Simulation summary

Task: estimate the HSE06 result for KNaZrSe3 (No. 15).
Answer: calculated VBM–CBM gap 2.19 eV

Task: estimate the HSE06 result for Cd2SbAt (No. 122).
Answer: calculated VBM–CBM gap 1.02 eV

Q: What does HSE06 give for Ba3Ac2UAs6 (No. 12)?
A: The calculated VBM–CBM gap is 1.12 eV.

Task: estimate the HSE06 result for LiAgF2 (No. 12).
Answer: calculated VBM–CBM gap 3.36 eV

Q: What does r2SCAN+rVV10 give for C13H18N2O2S (No. 2)?
A: The calculated VBM–CBM gap is 3.74 eV.

Q: What does HSE06 give for Pd3Bi2Se (No. 15)?
A: The calculated VBM–CBM gap is 0.00 eV.

Q: What does HSE06 give for Li2CeP2 (P-3m1)?
A: The calculated VBM–CBM gap is 1.45 eV.

Q: What does r2SCAN+rVV10 give for C15H14BrNO (No. 5)?
A: The calculated VBM–CBM gap is 2.95 eV.